DFT (PBEsol) predicts that ScAl2InO6 [Cm] has a volume of 11.1 Å³ per atom. r2SCAN+D3(BJ) gives tetragonal MgSn3O4 [I4mm, #107] a volume of 16.8 Å³ per atom. PET-OMat-S (machine-learned potential) predicts that tetragonal BaSrCaReS6 [I-4, #82] has a volume of 24.6 Å³ per atom. PET-OMAD-S (machine-learned potential) gives orthorhombic PbSi2Ge3 [F222, #22] a volume of 24.3 Å³ per atom.